Calculations on the aqueous equilibrium [VO2F2]⁻ + H2O ⇌ [VO2F2(OH)]²⁻ + H⁺ with ωB97M-V/C-PCM//B3LYP-D4 with no outer waters and a literature proton hydration energy (remark: the same calculation in ωB97M-V/SMD missed its lab check) yield a pKa (25 °C) of 18.4. With PBE0-D3(BJ)/SMD//B3LYP-D4 with no outer waters and a literature proton hydration energy, we obtain for the ionization of the monoanion [AsO₂(OH)₂]⁻ to the dianion [AsO₃(OH)]²⁻ and H⁺ in aqueous media (remark: the same calculation in ωB97M-V/SMD missed its lab check; the method's mean absolute error on like measurements is 4.1 log units) a pKa (25 °C) of 14.9. Calculations on the aqueous equilibrium [Bi(C3H4N2)(H2O)7]³⁺ ⇌ [Bi(C3H4N2)(OH)(H2O)4]²⁺ + 2 H2O + H⁺ (ligand, in any protonation state: pyrazole) with LC-ωPBE-D3(BJ)/SMD//B3LYP-D4 with no outer waters and a literature proton hydration energy (remark: the same calculation in ωB97M-V/SMD missed its lab check; the method's mean absolute error on like measurements is 4.1 log units) yield a pKa (25 °C) of -2.5. With PBE0-D3(BJ)/SMD//B3LYP-D4 with 12 explicit outer waters, we obtain for the dissociation of aqueous [Pt(OH)₂(H₂O)₂] into H⁺ and [Pt(OH)₃(H₂O)]⁻ (remark: the same calculation in ωB97M-V/SMD missed its lab check; the method's mean absolute error on like measurements is 2.2 log units) a pKa (25 °C) of 6.9.